Simulation summary

formula & space group & system & theory & remark & result \\
\hline
monoclinic HfO2 & P21/c & Pb on Hf's site, net spin 0 μB at charge 0 and 1 μB at charge -1 & DFT-r2SCAN & one charge is never the lowest (negative U); the host also self-traps holes; such energies were too low in their lab check & Eem for hole capture at q = -1 (vertical, if radiative) 1.52 eV; optical ionization energy (vertical) for hole detrapping from charge 0 3.64 eV \\
α-quartz SiO2 & P3221 & Vac_O-B_Si complex, net spin 0 μB at charge +1 and 1 μB at charge 0, in a metastable form at charge +1 & DFT-HSE06 & such energies were too low in their lab check & classical (Franck-Condon) emission energy for radiative electron capture at charge +1 1.31 eV; E_opt (vertical), electron photoionization to the conduction band from charge 0 6.38 eV; Eem for hole capture at q = 0 (vertical, if radiative) 1.44 eV; optical ionization energy (vertical) for hole detrapping from charge +1 6.51 eV \\
AlN & - & Ge_N center, net spin 1 μB at charge +4 and 2 μB at charge +3 & DD-r2SCAN & one charge is never the lowest (negative U); an unsure charge correction; such values missed their lab check & classical (Franck-Condon) emission energy for radiative electron capture at charge +4 3.55 eV; E_opt (vertical), electron photoionization to the conduction band from charge +3 6.51 eV; Eem for hole capture at q = +3 (vertical, if radiative) 0.13 eV; optical ionization energy (vertical) for hole detrapping from charge +4 3.10 eV \\
corundum (Al2O3) & - & Vac_O center, net spin 0 μB at charge +2 and 1 μB at charge +1 & DD-r2SCAN & such values missed their lab check & classical (Franck-Condon) emission energy for radiative electron capture at charge +2 3.99 eV; E_opt (vertical), electron photoionization to the conduction band from charge +1 7.25 eV; Eem for hole capture at q = +1 (vertical, if radiative) 2.90 eV; optical ionization energy (vertical) for hole detrapping from charge +2 6.16 eV \\
Si & - & Vac_Si-S_Si complex, net spin 1 μB at charge +1 and 0 μB at charge 0 & DFT-HSE06 & the spin is unsure; such energies were too low in their lab check & classical (Franck-Condon) emission energy for radiative electron capture at charge +1 0.29 eV; E_opt (vertical), electron photoionization to the conduction band from charge 0 0.86 eV; Eem for hole capture at q = 0 (vertical, if radiative) 0.28 eV; optical ionization energy (vertical) for hole detrapping from charge +1 0.85 eV \\
GaP & - & Ru_Ga center, net spin 2 μB at charge -1 and 3 μB at charge -2 & DFT-HSE06 & the spin is unsure; such energies were too low in their lab check & classical (Franck-Condon) emission energy for radiative electron capture at charge -1 0.23 eV; E_opt (vertical), electron photoionization to the conduction band from charge -2 0.58 eV; Eem for hole capture at q = -2 (vertical, if radiative) 1.67 eV; optical ionization energy (vertical) for hole detrapping from charge -1 2.02 eV \\
4H-SiC & - & Pd_Si center, on the hexagonal site of Si, net spin 2 μB at charge 0 and 3 μB at charge -1 & HISS & such values missed their lab check & classical (Franck-Condon) emission energy for radiative electron capture at charge 0 1.67 eV; E_opt (vertical), electron photoionization to the conduction band from charge -1 2.30 eV; Eem for hole capture at q = -1 (vertical, if radiative) 1.38 eV; optical ionization energy (vertical) for hole detrapping from charge 0 2.01 eV \\
beta-Ga2O3 & C2/m & Te on O's site, on the O site with 3 Ga neighbours at a mean 1.91 Å, net spin 1 μB at charge +3 and 0 μB at charge +2 & DFT-r2SCAN & one charge is never the lowest (negative U); such energies were too low in their lab check & classical (Franck-Condon) emission energy for radiative electron capture at charge +3 1.22 eV \\
Ge & - & Fe_Ge center, net spin 2 μB at charge 0 and 3 μB at charge -1, in a metastable form at charge -1 & DFT-r2SCAN & the spin is unsure; may be a broken-symmetry spin state; a lower electronic state was found; depends on the cell's size; such energies were too low in their lab check & classical (Franck-Condon) emission energy for radiative electron capture at charge 0 0.26 eV; E_opt (vertical), electron photoionization to the conduction band from charge -1 0.36 eV; Eem for hole capture at q = -1 (vertical, if radiative) 0.09 eV; optical ionization energy (vertical) for hole detrapping from charge 0 0.19 eV \\
monoclinic ZrO2 & P21/c & Os_Zr center, net spin 0 μB at charge -2 and 1 μB at charge -3, in a metastable form at charge -2 & DFT-HSE06 & a lower electronic state was found; one charge is never the lowest (negative U); such energies were too low in their lab check & classical (Franck-Condon) emission energy for radiative electron capture at charge -2 0.71 eV; E_opt (vertical), electron photoionization to the conduction band from charge -3 2.54 eV \\
GaN & - & W_i center, net spin 0 μB at charge +4 and 1 μB at charge +3, in a metastable form at charge +4 & DD-r2SCAN & such values missed their lab check & classical (Franck-Condon) emission energy for radiative electron capture at charge +4 1.94 eV; E_opt (vertical), electron photoionization to the conduction band from charge +3 3.31 eV; Eem for hole capture at q = +3 (vertical, if radiative) 0.38 eV; optical ionization energy (vertical) for hole detrapping from charge +4 1.75 eV \\
bixbyite In2O3 & - & P_O center, net spin 1 μB at charge +2 and 0 μB at charge +1 & DD-r2SCAN & it has rearranged away from the named sites; one charge is never the lowest (negative U); the host also self-traps holes; such values missed their lab check & Eem for hole capture at q = +1 (vertical, if radiative) 1.20 eV; optical ionization energy (vertical) for hole detrapping from charge +2 2.97 eV \\